1. amorphous GeSe2 network, reaction Ge-Se + HBr → Ge-Br + H-Se of one molecule with one Ge-Se bond, attack on the Ge of an GeSe4 unit at one 2.39 Å bond chosen for a low saddle point, leaving Se shared by 2 Ge with a bridging angle of 103°: r2SCAN+rVV10 (remark: a learned potential made the glass; counted from a lower form of the glass) ZPE(pre-reaction complex) − ZPE(free molecule) − ZPE(empty glass) 0.03 eV, ZPE-corrected minus uncorrected reaction energy (both measured from the free gas and the empty glass) 0.05 eV